{"formula": "amorphous indium gallium zinc oxide with an atomic ratio of In:Ga:Zn = 3:2:1", "case": "O atom (bonded to 2 In, 1 Ga and 1 Zn; 2.52 Å from the defect) at an O vacancy holding one H (charge -1; as H on metal; the missing O was bonded to 1 In, 2 Ga and 1 Zn; nearest metals Ga at 1.8 Å, In at 1.9 Å, Ga at 2.3 Å, Zn at 2.3 Å and Ga at 3.5 Å)", "xc": "r2SCAN meta-GGA", "remark": "such values missed their lab check; a learned potential made the glass; metals trap two of the electrons, and in HSE06 such forms are almost never as stable as charge +1", "C_Q (e²qQ/h) of ¹⁷O [MHz]": 2.36, "asymmetry ηQ of the quadrupole coupling tensor": 0.14}
{"formula": "amorphous Ga-Zn oxide (Ga:Zn = 5:1)", "case": "O atom (bonded to 3 Ga; 3.18 Å from the defect) at interstitial H (charge +1; as a hydroxyl; nearest metals Ga at 2.4 Å, Zn at 2.5 Å, Ga at 3.0 Å, Ga at 3.1 Å and Ga at 3.2 Å)", "xc": "HSE06 on r²SCAN geometries", "remark": "such values missed their lab check; a learned potential made the glass", "C_Q (e²qQ/h) of ¹⁷O [MHz]": 5.62}
{"formula": "amorphous indium gallium zinc oxide with an atomic ratio of In:Ga:Zn = 2:3:1", "case": "O atom (neighbours Ga at 1.94 Å (which has 4 O), Ga at 2.00 Å (4 O), In at 2.16 Å (6 O), In at 2.52 Å (6 O); 1.98 Å from the defect) at an O vacancy (charge 0; the missing O was bonded to 1 In and 2 Ga; nearest metals In at 1.6 Å, Ga at 1.8 Å, Ga at 2.1 Å, In at 2.9 Å and In at 3.6 Å)", "xc": "r2SCAN meta-GGA", "remark": "such values missed their lab check; a learned potential made the glass", "C_Q (e²qQ/h) of ¹⁷O [MHz]": -3.26, "asymmetry ηQ of the quadrupole coupling tensor": 0.84}
{"formula": "amorphous indium gallium zinc oxide with an atomic ratio of In:Ga:Zn = 1:2:1", "case": "O atom (bonded to 1 In and 2 Ga; to 2 In and 2 Ga without the defect; 3.71 Å from the defect) at interstitial H (charge -1; as a hydroxyl; nearest metals Ga at 2.4 Å, Ga at 2.4 Å, In at 2.8 Å, Ga at 2.9 Å and Ga at 3.0 Å)", "xc": "r2SCAN meta-GGA", "remark": "such values missed their lab check; a learned potential made the glass; it may ionize in a larger cell; metals trap two of the electrons, and in HSE06 such forms are almost never as stable as charge +1; includes a lasting rearrangement of the glass", "C_Q (e²qQ/h) of ¹⁷O [MHz]": 4.99, "asymmetry ηQ of the quadrupole coupling tensor": 0.59}
{"formula": "amorphous In-Zn oxide (In:Zn = 5:1)", "case": "O atom (bonded to 2 In and 1 Zn; 2.58 Å from the defect) at an O vacancy holding two H (charge 0; as two H on metals; the missing O was bonded to 3 In; nearest metals In at 2.0 Å, In at 2.1 Å, In at 2.2 Å, In at 3.3 Å and Zn at 3.3 Å)", "xc": "r2SCAN meta-GGA", "remark": "such values missed their lab check; a learned potential made the glass", "C_Q (e²qQ/h) of ¹⁷O [MHz]": 4.63, "asymmetry ηQ of the quadrupole coupling tensor": 0.38}
{"formula": "amorphous InGaZnO4 (cooled at 3 K/ps)", "case": "O atom (bonded to 1 In, 1 Ga and 2 Zn; 3.11 Å from the defect) at an O vacancy (charge +2; the missing O was bonded to 1 In, 1 Ga and 1 Zn; nearest metals In at 2.1 Å, Ga at 2.4 Å, Zn at 2.7 Å, Ga at 3.6 Å and Ga at 3.7 Å)", "xc": "HSE06 on r²SCAN geometries", "remark": "such values missed their lab check; a learned potential made the glass; includes a lasting rearrangement of the glass", "C_Q (e²qQ/h) of ¹⁷O [MHz]": -2.73}
{"formula": "amorphous indium gallium zinc oxide with an atomic ratio of In:Ga:Zn = 4:1:1", "case": "O atom (bonded to 3 In; 3.23 Å from the defect) at an O vacancy (charge 0; the missing O was bonded to 4 In; nearest metals In at 1.6 Å, In at 1.9 Å, In at 2.0 Å, In at 2.7 Å and In at 3.6 Å)", "xc": "r2SCAN meta-GGA", "remark": "such values missed their lab check; a learned potential made the glass", "C_Q (e²qQ/h) of ¹⁷O [MHz]": 5.36, "asymmetry ηQ of the quadrupole coupling tensor": 0.38}
{"formula": "indium zinc oxide (amorphous, 1 In per 1 Zn)", "case": "O atom (bonded to 3 In and 1 Zn at 2.02 to 2.44 Å), defect-free, quenched sample 7", "xc": "r²SCAN with semicore states", "remark": "such values missed their lab check; a learned potential made the glass", "C_Q (e²qQ/h) of ¹⁷O [MHz]": 2.93}
{"formula": "amorphous indium gallium zinc oxide with an atomic ratio of In:Ga:Zn = 1:1:4", "case": "O atom (bonded to 1 Ga and 2 Zn; 3.73 Å from the defect) at interstitial H (charge +1; as a hydroxyl; nearest metals Zn at 2.4 Å, Ga at 2.4 Å, Zn at 2.6 Å, In at 2.7 Å and Ga at 3.3 Å)", "xc": "HSE06 on r²SCAN geometries", "remark": "such values missed their lab check; a learned potential made the glass; includes a lasting rearrangement of the glass", "C_Q (e²qQ/h) of ¹⁷O [MHz]": 4.60}
{"formula": "amorphous In-Ga-Zn oxide (In:Ga:Zn = 3:1:1)", "case": "O atom (bonded to 1 In, 1 Ga and 1 Zn; 3.22 Å from the defect) at an O vacancy holding one H (charge -1; as H on metal; the missing O was bonded to 4 In; nearest metals In at 2.1 Å, In at 2.1 Å, In at 2.5 Å, In at 2.6 Å and In at 2.8 Å)", "xc": "HSE06 on r²SCAN geometries", "remark": "such values missed their lab check; a learned potential made the glass; it may ionize in a larger cell; metals trap two of the electrons, and in HSE06 such forms are almost never as stable as charge +1", "C_Q (e²qQ/h) of ¹⁷O [MHz]": 4.66}
{"formula": "amorphous indium gallium zinc oxide with an atomic ratio of In:Ga:Zn = 1:1:2", "case": "O atom (bonded to 1 In, 1 Ga and 2 Zn at 1.84 to 2.21 Å), defect-free, quenched sample 8", "xc": "r²SCAN with semicore states", "remark": "such values missed their lab check; a learned potential made the glass", "C_Q (e²qQ/h) of ¹⁷O [MHz]": 3.80}
{"formula": "Ga2O3 (amorphous)", "case": "O atom (bonded to 3 Ga; 2.88 Å from the defect) at an O vacancy (charge 0; the missing O was bonded to 3 Ga; nearest metals Ga at 1.7 Å, Ga at 1.7 Å, Ga at 2.1 Å, Ga at 3.1 Å and Ga at 3.2 Å)", "xc": "LAK on r²SCAN geometries", "remark": "such values missed their lab check; a learned potential made the glass; the sign means little, as η is near 1", "C_Q (e²qQ/h) of ¹⁷O [MHz]": 3.56}
{"formula": "amorphous In-Ga oxide (In:Ga = 2:1)", "case": "O atom (bonded to 1 In and 2 Ga; 2.56 Å from the defect) at interstitial H (charge -1; as H on metal; nearest metals Ga at 1.7 Å, In at 1.9 Å, In at 2.9 Å, In at 3.2 Å and Ga at 3.6 Å)", "xc": "LAK on r²SCAN geometries", "remark": "such values missed their lab check; a learned potential made the glass; usually not the lowest form at this charge", "C_Q (e²qQ/h) of ¹⁷O [MHz]": 5.95}
{"formula": "amorphous indium gallium zinc oxide with an atomic ratio of In:Ga:Zn = 1:3:2", "case": "O atom (bonded to 1 In, 1 Ga and 1 Zn; 2.93 Å from the defect) at an O vacancy holding one H (charge +1; as H on metal; the missing O was bonded to 2 In, 1 Ga and 1 Zn; nearest metals In at 2.0 Å, Zn at 2.1 Å, In at 2.4 Å, Ga at 3.0 Å and Ga at 3.3 Å)", "xc": "LAK on r²SCAN geometries", "remark": "such values missed their lab check; a learned potential made the glass", "C_Q (e²qQ/h) of ¹⁷O [MHz]": 2.85}
{"formula": "amorphous indium gallium zinc oxide with an atomic ratio of In:Ga:Zn = 10:1:1", "case": "O atom (bonded to 2 In and 1 Zn; 3.08 Å from the defect) at an O vacancy holding two H (charge 0; as two H on metals; the missing O was bonded to 2 In and 1 Ga; nearest metals In at 1.8 Å, In at 2.1 Å, Ga at 2.9 Å, In at 3.2 Å and In at 3.5 Å)", "xc": "HSE06 on r²SCAN geometries", "remark": "such values missed their lab check; a learned potential made the glass", "C_Q (e²qQ/h) of ¹⁷O [MHz]": 4.60}
{"formula": "gallium zinc oxide (amorphous, 1 Ga per 2 Zn)", "case": "O atom (bonded to 3 Zn; 3.26 Å from the defect) at interstitial H (charge +1; as a hydroxyl; nearest metals Zn at 2.3 Å, Zn at 2.4 Å, Ga at 2.6 Å, Zn at 2.7 Å and Zn at 3.1 Å)", "xc": "LAK on r²SCAN geometries", "remark": "such values missed their lab check; a learned potential made the glass; includes a lasting rearrangement of the glass", "C_Q (e²qQ/h) of ¹⁷O [MHz]": 4.45}
{"formula": "indium gallium oxide (amorphous, 3 In per 1 Ga)", "case": "O atom (bonded to 4 In at 2.08 to 2.36 Å), defect-free, quenched sample 6", "xc": "r²SCAN with semicore states", "remark": "such values missed their lab check; a learned potential made the glass", "C_Q (e²qQ/h) of ¹⁷O [MHz]": 1.50}
{"formula": "amorphous indium gallium zinc oxide with an atomic ratio of In:Ga:Zn = 2:1:1", "case": "O atom (bonded to 3 In and 1 Ga; 3.41 Å from the defect) at interstitial H (charge -1; as H on metal; nearest metals In at 1.8 Å, In at 1.9 Å, Zn at 2.7 Å, Zn at 3.0 Å and In at 3.2 Å)", "xc": "r2SCAN meta-GGA", "remark": "such values missed their lab check; a learned potential made the glass; usually not the lowest form at this charge", "C_Q (e²qQ/h) of ¹⁷O [MHz]": 1.94, "asymmetry ηQ of the quadrupole coupling tensor": 0.76}
{"formula": "indium gallium oxide (amorphous, 1 In per 5 Ga)", "case": "O atom (bonded to 3 Ga at 1.84 to 1.97 Å), defect-free, quenched sample 8", "xc": "LAK on r²SCAN geometries", "remark": "such values missed their lab check; a learned potential made the glass", "C_Q (e²qQ/h) of ¹⁷O [MHz]": 6.66}
{"formula": "amorphous indium gallium zinc oxide with an atomic ratio of In:Ga:Zn = 2:1:3", "case": "O atom (bonded to 1 In and 3 Zn; 3.17 Å from the defect) at an O vacancy holding two H (charge 0; as two H on metals; the missing O was bonded to 3 In and 1 Zn; nearest metals In at 2.0 Å, In at 2.1 Å, Zn at 2.5 Å, In at 2.6 Å and Zn at 3.2 Å)", "xc": "r2SCAN meta-GGA", "remark": "such values missed their lab check; a learned potential made the glass", "C_Q (e²qQ/h) of ¹⁷O [MHz]": -2.63, "asymmetry ηQ of the quadrupole coupling tensor": 0.21}
{"formula": "amorphous indium gallium zinc oxide with an atomic ratio of In:Ga:Zn = 2:1:2", "case": "O atom (bonded to 4 In; 3.37 Å from the defect) at an O vacancy (charge +2; the missing O was bonded to 3 In; nearest metals In at 2.3 Å, In at 2.4 Å, In at 2.5 Å, Zn at 3.2 Å and In at 3.4 Å)", "xc": "LAK on r²SCAN geometries", "remark": "such values missed their lab check; a learned potential made the glass; includes a lasting rearrangement of the glass", "C_Q (e²qQ/h) of ¹⁷O [MHz]": -2.03}
{"formula": "gallium zinc oxide (amorphous, 1 Ga per 1 Zn)", "case": "O atom (bonded to 2 Ga and 1 Zn; 3.06 Å from the defect) at an O vacancy (charge +2; the missing O was bonded to 2 Ga and 1 Zn; nearest metals Ga at 2.0 Å, Ga at 2.1 Å, Zn at 2.5 Å, Ga at 3.3 Å and Ga at 3.4 Å)", "xc": "HSE06 on r²SCAN geometries", "remark": "such values missed their lab check; a learned potential made the glass", "C_Q (e²qQ/h) of ¹⁷O [MHz]": 6.01}
{"formula": "amorphous indium gallium zinc oxide with an atomic ratio of In:Ga:Zn = 1:4:1", "case": "O atom (bonded to 1 In and 2 Ga; to 1 In, 2 Ga and 1 Zn without the defect; 3.91 Å from the defect) at an O vacancy (charge 0; the missing O was bonded to 2 Ga and 1 Zn; nearest metals Ga at 1.6 Å, Zn at 1.7 Å, Ga at 2.2 Å, Ga at 2.6 Å and In at 3.3 Å)", "xc": "LAK on r²SCAN geometries", "remark": "such values missed their lab check; a learned potential made the glass", "C_Q (e²qQ/h) of ¹⁷O [MHz]": 4.59}
{"formula": "indium zinc oxide (amorphous, 1 In per 2 Zn)", "case": "O atom (bonded to 1 In and 3 Zn; 2.95 Å from the defect) at an O vacancy (charge 0; the missing O was bonded to 1 In and 3 Zn; nearest metals Zn at 1.5 Å, Zn at 1.7 Å, Zn at 1.8 Å, In at 2.8 Å and In at 2.9 Å)", "xc": "r2SCAN meta-GGA", "remark": "such values missed their lab check; a learned potential made the glass", "C_Q (e²qQ/h) of ¹⁷O [MHz]": 1.25, "asymmetry ηQ of the quadrupole coupling tensor": 0.10}
{"formula": "indium gallium oxide (amorphous, 1 In per 1 Ga)", "case": "O atom (bonded to 2 Ga; 3.19 Å from the defect) at interstitial H (charge -1; as a hydroxyl; nearest metals Ga at 2.6 Å, In at 2.6 Å, In at 2.6 Å, Ga at 3.1 Å and In at 3.2 Å)", "xc": "r2SCAN meta-GGA", "remark": "such values missed their lab check; a learned potential made the glass; it may ionize in a larger cell; metals trap two of the electrons, and in HSE06 such forms are almost never as stable as charge +1; includes a lasting rearrangement of the glass", "C_Q (e²qQ/h) of ¹⁷O [MHz]": -4.76, "asymmetry ηQ of the quadrupole coupling tensor": 0.70}
{"formula": "amorphous In-Ga-Zn oxide (In:Ga:Zn = 3:1:2)", "case": "O atom (of a hydroxyl; neighbours Zn at 2.14 Å (which has 4 O), In at 2.22 Å (6 O), Zn at 2.23 Å (5 O); H at 0.965 Å; 0.97 Å from the defect) at interstitial H (charge -1; as a hydroxyl; nearest metals Ga at 2.6 Å, In at 2.7 Å, In at 2.7 Å, Zn at 2.8 Å and Zn at 2.8 Å)", "xc": "HSE06 on r²SCAN geometries", "remark": "such values missed their lab check; a learned potential made the glass; metals trap two of the electrons, and in HSE06 such forms are almost never as stable as charge +1; includes a lasting rearrangement of the glass", "C_Q (e²qQ/h) of ¹⁷O [MHz]": -6.43, "asymmetry ηQ of the quadrupole coupling tensor": 0.30}
{"formula": "gallium zinc oxide (amorphous, 2 Ga per 1 Zn)", "case": "O atom (bonded to 2 Ga and 1 Zn; 3.21 Å from the defect) at an O vacancy (charge 0; the missing O was bonded to 3 Ga; nearest metals Ga at 1.3 Å, Ga at 1.8 Å, Ga at 2.9 Å, Zn at 3.4 Å and Ga at 3.5 Å)", "xc": "LAK on r²SCAN geometries", "remark": "such values missed their lab check; a learned potential made the glass; includes a lasting rearrangement of the glass", "C_Q (e²qQ/h) of ¹⁷O [MHz]": 5.24}
{"formula": "amorphous In2O3", "case": "O atom (bonded to 3 In at 2.08 to 2.17 Å), defect-free, quenched sample 6", "xc": "r²SCAN with semicore states", "remark": "such values missed their lab check; a learned potential made the glass", "C_Q (e²qQ/h) of ¹⁷O [MHz]": 3.83}
{"formula": "amorphous In-Ga-Zn oxide (In:Ga:Zn = 5:1:3)", "case": "O atom (bonded to 1 In and 3 Zn; 3.84 Å from the defect) at an O vacancy holding one H (charge -1; as H on metal; the missing O was bonded to 3 In and 1 Zn; nearest metals In at 2.0 Å, In at 2.0 Å, Zn at 2.3 Å, In at 2.5 Å and In at 3.7 Å)", "xc": "LAK on r²SCAN geometries", "remark": "such values missed their lab check; a learned potential made the glass; it may ionize in a larger cell; metals trap two of the electrons, and in HSE06 such forms are almost never as stable as charge +1", "C_Q (e²qQ/h) of ¹⁷O [MHz]": -1.42}
{"formula": "amorphous indium gallium zinc oxide with an atomic ratio of In:Ga:Zn = 5:1:6", "case": "O atom (bonded to 1 In, 1 Ga and 1 Zn; to 2 In, 1 Ga and 1 Zn without the defect; 3.03 Å from the defect) at interstitial H (charge +1; as a hydroxyl; nearest metals Ga at 2.4 Å, In at 2.6 Å, Zn at 2.9 Å, In at 3.1 Å and In at 3.2 Å)", "xc": "r2SCAN meta-GGA", "remark": "such values missed their lab check; a learned potential made the glass", "C_Q (e²qQ/h) of ¹⁷O [MHz]": -3.64, "asymmetry ηQ of the quadrupole coupling tensor": 0.79}